At the r2SCAN level, Bi2Mg2LiCs (P-3m1) shows a magnetic moment of 0.00 μB/atom.

At the r²SCAN+rVV10 level, Bi5Y3Se12 (Pm) shows a volume per atom of 29.0 A^3/atom.

At the r2SCAN level, WAgNa4O6 (C2/m) shows a crystallographic density D_x of 5.49 g/cm^3, an energy relative to competing phases of 41 meV per atom and an E_coh per atom of 4.48 eV per atom.

At the HSE06 level, C3HS5Br (P1) shows a computed minimum direct energy gap of 1.91 eV.